Computed values

At the r²SCAN level, the (10-11) surface of Ca2MnIr3 [R-3m] (ending in half a plane of Ir over Ca) shows a surface energy σ of 1.5 J/m².